Computed values

gaseous In(allyl)Me (name: (allyl)(methyl)indium) was studied in ωB97M-V//ωB97X-D3(BJ), where its E(cation, optimized) − E(cation, neutral geometry) equals -0.92 eV. the aqueous reaction H2O + Si(OH)3(OGe(OH)3) → Si(OH)4 + Ge(OH)4 (undissociated molecules at 1 mol/L in pure water, no explicit solvent) was studied in r²SCAN-D4/SMD//B3LYP-D4 (remark: checked against only a few measurements), where its Gibbs free energy of reaction at 25 °C equals -5.4 kJ/mol. Sn_Ga–Mg_Zn in InGaZnO4 (P2/m) (host with row-type Ga–Zn order, defect in charge state q = +1) was studied in r2SCAN meta-GGA, where its net Bader charge of one oxygen atom located 3.5 Å from the center of the defect, for the lower-valued of 2 kinds of site there equals -1.38 e, its Bader charge of one O atom 3.5 Å from the defect center (higher value of the 2 types at that distance) equals -1.29 e, its QTAIM charge of a single Ga atom 3.6 Å away from the defect centre equals 1.92 e, its QTAIM charge of a single Zn atom 3.6 Å away from the defect centre equals 1.33 e and its ⟨q_Bader⟩ over 2 Ga atoms at 4.3 Å from the defect centre equals 1.92 e. Within r²SCAN+rVV10, Ca-substituted polar orthorhombic Hf0.5Zr0.5O2 with Ca on 3.12% of cation sites and 1.56% of the O sites vacant to compensate it (biaxially strained (+1%) (001) film, single Zr16Hf15CaO63 SQS, coherent polarization reversal by exchange of the polar and nonpolar spacer layers) is found to have a volume per cation at the transition state of 34.50 Å3 and a calculated VBM–CBM gap (at the transition state) of 4.0 eV. Within a mean-field microkinetic model on RPBE//rev-vdW-DF2 (worse than guessing on published processes), thermal atomic layer deposition of rhodium on Rh(111) with Rh(acac)(CO)2 followed by O3 and then H2 (doses: 10 Pa for 2 s then 100 Pa for 10 s then 100 Pa for 10 s, with 5 s purges, acac: acetylacetonate) (remark: this model missed its lab check; the model has no sink for the precursor's carbon, so any that stays limits growth) is found to have a lowest deposition temperature within the ALD window, scanned from 50 to 400 °C of 50 °C. Within r2SCAN meta-GGA, an In atom (bonded to 5 O at 2.05 to 2.28 Å) in amorphous indium-gallium oxide (1:2 In:Ga) (sample 1, generated by quenching, no defect introduced) (remark: such values missed their lab check, which had only other elements; a learned potential made the glass) is found to have a ¹¹⁵In nuclear quadrupole coupling constant (C_Q) of -208 MHz and a quadrupole asymmetry parameter η of 0.74. Within LAK + Boltzmann transport with a constant mean free path, SrHg2 (Imma) (r²SCAN geometry, a < b < c setting) (remark: the same calculation in r2SCAN missed its lab check; a component's sign depends on the scattering that is assumed) is found to have an ordinary Hall coefficient for B ∥ a and ωcτ ≪ 1 at 295 K (RH < 0 for electrons) of -0.342 ×10⁻¹⁰ m³/C, an ordinary low-field Hall coefficient RH for B ∥ b at 295 K (negative for electrons) of 8.53 ×10⁻¹⁰ m³/C, an ordinary part of the weak-field Hall coefficient at 295 K for H//c (RH < 0 if electron-like) of -0.483 ×10⁻¹⁰ m³/C and a direction-averaged initial slope dρ_H/dB of the ordinary Hall resistivity at 295 K (negative if electron-like) of 2.57 ×10⁻¹⁰ m³/C. an adlayer of Cp on Ni/Si-terminated NiSi(010) (axes b < a < c) (simulation cell of 1.73 nm² in the surface plane) was studied in RPBE//rev-vdW-DF2 (remark: not checked against measurements), where its average formation energy per adsorbate at a coverage of 4.0 nm⁻², relative to gas-phase CH4 and H2 equals 7.02 eV. Within r²SCAN+rVV10, polar orthorhombic (Pca21) HfO2 with La on 6.25% of the cation sites and compensating vacancies on 1.56% of the O sites (stress-free, one quasi-random Hf30La2O63 cell) is found to have an average transverse effective charge Z*T of La of 4.29 e, an average transverse effective charge Z*T of Hf of 5.18 e and an average transverse effective charge Z*T of O of -2.60 e. the xenon–platinum neutral-atom pair in isolation (unrestricted formalism, lowest electronic state obtained) was studied in scalar-relativistic LDA (remark: unlike r2SCAN's), where its N↑ − N↓ at 0.7 Å separation equals 2. Within BEEF-vdW on rescaled rev-vdW-DF2 geometries, one Ag atom filling a single Co vacancy 0.9 Å beneath the Co/Si-terminated (100) facet of CoSi (Ag moves off-site on relaxation) (remark: the same calculation in rev-vdW-DF2 missed its lab check on pure metals; the clean slab may be magnetic) is found to have a substitution energy of Ag for Co relative to solid Ag and ferromagnetic bulk Co of 1.33 eV. GeH4 adsorbed on clean silicon (100) surface with p(2×2) ordering of buckled dimers (lateral cell area: 1.18 nm²) was studied in optB88-vdW//r²SCAN+rVV10 (remark: not checked against measurements), where its non-dissociative adsorption energy (negative if bound) equals -0.48 eV. the acid–base equilibrium [Pd(C3H4N2)(H2O)3]²⁺ ⇌ H⁺ + [Pd(C3H4N2)(OH)(H2O)2]⁺ in aqueous medium (ligand, in any protonation state: pyrazole) was studied in ωB97M-V/SMD//B3LYP-D4 with no outer waters and a literature proton hydration energy (remark: this method missed its lab check; the method's mean absolute error on like measurements is 4.1 log units), where its pKa value at 25 °C equals -1.9 and its standard Gibbs free energy of reaction at 25 °C equals -11.0 kJ/mol. Within r2SCAN meta-GGA, the Y_Zr defect in PbZrO3 (Pbam) (remark: this charge state isn't settled) is found to have a closest yttrium–oxygen distance, charge state +1 of 2.18 Å and an off-centre displacement of the Y atom at charge +1 of 0.05 Å. CH3CHNHCH3* dissociation to CH3CNHCH3* + H* at the (0001) surface of ruthenium was studied in r²SCAN+rVV10//rev-vdW-DF2 (remark: not checked against measurements), where its reaction energy for separately adsorbed reactants and products equals -0.31 eV. SiMe2(NMe2)2 adsorbed on amorphous SiO2 with 4.1 OH per nm² (coverage 0.69 per nm², intact) was studied in r²SCAN+rVV10 (remark: one small patch, and a learned potential made the glass; the surface is metastable, as it has a lower form), where its E_def(surface) equals 0.32 eV, its adsorbate deformation energy equals 0.19 eV, its interaction energy (E_int) of the distorted fragments, adsorbate and surface equals -1.81 eV and its ΔEc,nl on adsorption (nonlocal dispersion term) equals -0.41 eV. Within rev-vdW-DF2 on r²SCAN+rVV10 geometries, one H2 molecule in porous organosilicate glass (SiCOH) with a CH3:Si ratio of 2:3 (Si27C18O45H54 model) (most stable site in a single supercell, center 3.04 Å from the nearest unperturbed host atom, shortest guest–host distance d(H–O) = 2.78 Å) (remark: not checked against measurements; the glass is a bond-switching model) is found to have an energy of solution from the gas phase (negative if energetically favourable) of -0.11 eV. gaseous Ni(C2H4)(CO)3 (name: tricarbonyl(ethylene)nickel) was studied in PBE0-D3(BJ)//ωB97X-D3(BJ) (remark: not checked against measurements; the double hybrid and the other functionals disagree), where its vertical ionization potential equals 7.82 eV and its adiabatic ionization potential equals 7.44 eV. Within r2SCAN meta-GGA, interstitial O at the coincidence interface of C54 TiSi2(001) with Ru(0001) (0.79 nm² of interface per impurity atom, 1:3 surface cell coincidence, in-plane misorientation 29.9°, Ru slab strained by 2% and 1.4%, a axis shortest and c axis longest) (remark: not checked against measurements; an idealized interface, with no sites tried inside the Ru) is found to have an E_seg,min (bulk interstitial reference in TiSi2, negative = bound) of -0.56 eV. An In atom (bonded to 5 O at 2.07 to 2.25 Å) in amorphous 2:1:1 indium-gallium-zinc oxide (sample 4, generated by quenching, no defect introduced) was studied in r2SCAN meta-GGA (remark: such values missed their lab check, which had only other elements; a learned potential made the glass), where its ¹¹⁵In nuclear quadrupole coupling constant (C_Q) equals -128 MHz and its quadrupole asymmetry parameter η equals 0.59. defect complex V_O + 2 H near the heterointerface of an amorphous HfO2 film on amorphous InGa3Zn2O8 (d_int = 0.1 Å (in a-HfO2, from interface #2)) was studied in HISS (remark: one site in one model; a metastable level in HSE06; the passivant doesn't stay bonded at the defect; includes a wider rearrangement of the stack; the same calculation in HSE06 missed its lab check), where its thermodynamic transition level ε(+3/+2) relative to the valence band maximum of amorphous InGa3Zn2O8 equals 2.12 eV. Within r²SCAN+rVV10, one Ar atom in SiBCN (amorphous, 8 at% H, model formula Si28B24N54C8H10) (site of lowest insertion energy in one supercell, nearest atom of the unperturbed glass 3.13 Å from its center, tightest contact Ar–H 3.15 Å, thermal motion neglected) (remark: the glass is a bond-switching model; bonds of the glass change; counted from a lower form of the glass) is found to have a q_Bader(Ar) of -0.02 e, a maximum host-atom displacement of 0.76 Å and a strain energy E_strain of the host glass of 0.01 eV. Within r²SCAN+rVV10//rev-vdW-DF2, CO adsorbed on the nitrogen-terminated (10-11) face of epsilon-phase TaN (remark: the same calculation in rev-vdW-DF2 missed its lab check) is found to have an adsorption energy, with more negative values meaning stronger binding of -2.15 eV and an energy of formation from CH4(g), H2O(g) and H2(g) of 0.92 eV. the gas-phase ligand exchange GaF3 + SiH2Cl2 → GaClF2 + SiH2ClF was studied in transition-state theory with Eckart tunneling on ωB97M-V//ωB97X-D3(BJ) (remark: not checked against measurements; overstated, as the saddle lies below the reactants), where its high-pressure-limit log₁₀(reaction efficiency per collision) at 100 °C equals -0.5, its high-pressure-limit log₁₀(reaction efficiency per collision) at 200 °C equals -1.4, its high-pressure-limit log₁₀(reaction efficiency per collision) at 300 °C equals -2.0 and its high-pressure-limit log₁₀(reaction efficiency per collision) at 400 °C equals -2.4.